Calculated properties

Task: estimate the PBEsol result for SrPd2Sb in Pnma.
Answer: min. optical phonon freq. at Γ (imag. as negative) -44.68 cm-1

Q: What does HSE06 give for a free-standing 2D crystal of Zr2WTiTe8 in C2/m, monoclinic (1L) (remark: doubtful: it includes the strain energy of another functional's geometry)?
A: The ΔEf is -0.63 eV atom⁻¹.

Q: What does OFR2 give for Mg4Ag4BiSb3 in I4mm, tetragonal?
A: The density of states within about 0.4 eV of the Fermi energy is 0.177 states/eV per atom.

Q: What does HSE06 give for a (110) slab of Ta8Au in I4/mmm, tetragonal (film thickness 13.6 Å) (remark: doubtful: it includes the strain energy of another functional's geometry)?
A: The surface energy is 3.11 J m-2.